Computed values

rVV10 predicts that an ultrathin sheet of AsCuO₂ (space group P1̄) (N = 2 layers) has an electron effective mass of 1.17 m₀. DFT-LDA predicts that TlHF2 (space group I4/mcm) (remark: doubtful) has an electron effective mass of 0.38 m₀. rSCAN predicts that FeIn₁₂Os₃ (space group Amm2) has an electron effective mass of 0.85 m₀. DFT-LDA gives CaSb2O4 (space group C2/m) an electron effective mass of 0.83 m₀. r2SCAN meta-GGA gives BaSSe₂ (space group P4̄2₁m) an electron effective mass of 0.50 m₀. rSCAN predicts that Al₃AsInP₂Sb (space group Cm) has an electron effective mass of 0.17 m₀. r²SCAN+D3(BJ) predicts that an ultrathin sheet of HfS₆SnTi (space group R3) (1 ML) (remark: doubtful) has an electron effective mass of 0.56 m₀. vdW-DF-cx gives a sheet of GaS2 (space group P-1) (2 layers) an electron effective mass of 0.36 m₀. r2SCAN meta-GGA predicts that BeHg₂SeTe₃Zn (space group Pm) has an electron effective mass of 0.08 m₀. AM05 gives BaO₆Ta₂ (space group P3̄1m) (remark: doubtful) an electron effective mass of 2.01 m₀. HSE06+D3 gives PH4Br (space group P4/nmm) an electron effective mass of 0.46 m₀. r2SCAN meta-GGA predicts that N₆ScY₅ (space group C2/m) (remark: doubtful) has an electron effective mass of 0.21 m₀. DFT (PBEsol) gives AlInO3 (space group C2/m) an electron effective mass of 0.29 m₀. r2SCAN meta-GGA predicts that Al7GaN4P4 (space group P1) has an electron effective mass of 0.42 m₀. WC predicts that Cs₄MgP₂ (space group R3̄m) has an electron effective mass of 0.27 m₀. r2SCAN meta-GGA predicts that an ultrathin sheet of Cl₂O₂W (space group Cc) (N = 2 layers) has an electron effective mass of 0.52 m₀. r2SCAN meta-GGA predicts that Sc4TlIn3Se8 (space group R-3m) (remark: doubtful) has an electron effective mass of 0.77 m₀. HSE12 gives an ultrathin sheet of Se₂Zr (space group P6₃mc) (N = 3 layers) an electron effective mass of 0.38 m₀. DFT-LDA predicts that an ultrathin sheet of AlGaIn₂S₃Se has an electron effective mass of 0.23 m₀. r²SCAN+SOC gives AuLa₃S₆ (space group P1̄) an electron effective mass of 1.18 m₀. HLE16 predicts that Cd₂S₂Se₂Sn (space group P1) has an electron effective mass of 0.34 m₀. r2SCAN meta-GGA predicts that S₃SeTe₃Zn₇ (space group Cm) has an electron effective mass of 0.15 m₀. DFT (PBEsol) gives Li₃OPS₃ (space group Cm) an electron effective mass of 0.75 m₀. DFT (PBEsol) predicts that Al₄BaCaSe₄Te₄ (space group C222) has an electron effective mass of 0.39 m₀. r²SCAN+D3(BJ)-ATM predicts that BeS₅Zn₄ (space group R3m) has an electron effective mass of 0.22 m₀. AK13 gives Al₄As₂GaN₃ (space group P1) an electron effective mass of 0.38 m₀. DFT-LDA gives a sheet of MoSSe (space group R3m) (4 layers) an electron effective mass of 0.67 m₀. HISS+SOC predicts that Cd₂Cs₂OSe₂ (space group C2/m) has an electron effective mass of 0.25 m₀. mBEEF predicts that AgCaS₃Y (space group P2₁/m) has an electron effective mass of 0.60 m₀. r2SCAN meta-GGA gives AlGa4NP4 (space group P1) (remark: doubtful) an electron effective mass of 0.35 m₀. PBEsol+D3 gives GaInSe₂ (space group C2/m) an electron effective mass of 0.10 m₀. r²SCAN+D3(BJ) gives In5Ga3Te4Se4 (space group Cm) an electron effective mass of 0.23 m₀.